| Compound | Symmetry | Functional | Interband ε2 (3 eV) | Interband ε2 (5 eV) |
|---|---|---|---|---|
| La2Ni2GeSi | P-6m2, hexagonal | r2SCAN meta-GGA | 9.0 | 7.3 |